{"compound": "Bi3Te2Se", "space_group": "P3m1", "system": "neutral point defect Se_Te (site 4 of 4), supercell size: 36 atoms", "method": "PBE+D3(BJ)", "avg. 1NN radial relaxation around the defect (+ outward, − inward) [Å]": -0.089, "displacement d_max of the most displaced host atom [Å]": 0.096}